Ag1 Bi2 Cl1 Se3 (space group No. 11), H interstitial (H_i)
functional: HSE06
ε(-/+) − E_v: 0.89 eV
E_c − ε(-/+): 0.22 eV

Ba1 Ca1 Mg1 P1 Sb1 (space group No. 36), C-on-Sb substitution (CSb)
functional: HSE06
ε(+/2+) − E_v: 0.18 eV
E_c − ε(+/2+): 1.12 eV
ε(0/+) − E_v: 0.19 eV
E_c − ε(0/+): 1.11 eV
ε(-/0) − E_v: 0.80 eV
E_c − ε(-/0): 0.49 eV